Calculated properties

[DD-PBE0 on HSE06 geometries] Ge, Fe_Ge defect, at the measured lattice, charge -2, spin 2, about D2d symmetry, nucleus: Ge with 4 Ge at 2.43 to 2.45 Å, 6.17 Å from the atom with the most spin, mean of 4 alike (remark: the isotropic part lacks core polarization): isotropic ⁷³Ge hyperfine constant = -2.45 MHz, ⁷³Ge axial hyperfine parameter b (defined by A∥ = a + 2b) = -0.12 MHz
[hybrid DFT (HSE06)] beta-Ga2O3 in C2/m, Ge on Ga's site next to Mg on Ga's site, charge +1, spin 1/2, on the Ga site with 4 O at a mean 1.84 Å and the Ga site with 6 O at a mean 2.00 Å, about C1 symmetry, nucleus: Ge with 4 O at 1.73 to 1.77 Å, part of the defect, 3.71 Å from the atom with the most spin (remark: the isotropic part lacks core polarization): isotropic ⁷³Ge hyperfine constant = 0.26 MHz, ⁷³Ge axial hyperfine parameter b (defined by A∥ = a + 2b) = -0.05 MHz